crystal, system, theory, remark, initial-state part of the C 1s shift (relative to C bonded to 3 H and Si in gaseous Sb(SiMe3)3) [eV]
(101) face of alpha-cristobalite SiO2 carrying 4.9 hydroxyls per square nanometre as single silanols, "C atom (in C8H24GeO2SbSi2; bonded to 3 H and Si; one of 6 alike) of the adsorbed product of the step O-Ge(OMe)3* + Sb(SiMe3)3 → O-Ge(OMe)2(Sb(SiMe3)2)* + SiMe3(OMe) (earlier: Ge(OMe)4 binds at O-H and loses OMe as MeOH), adsorbate coverage of 0.61 per nm²", r2SCAN ΔSCF on r2SCAN+rVV10 geometries, not checked against measurements; the product may have lower forms, 0.75